Within HSE06 hybrid DFT, MgCd₂Sn (space group P4/mmm, tetragonal) is found to have a cell volume per atom of 22.9 Å³ per atom.

Au3Cu (space group I4/mmm) (-1.2% biaxial strain in the (100) plane) was studied in DFT (PBEsol), where its lowest zone-center optical phonon frequency (negative if imaginary) equals 84.56 cm-1.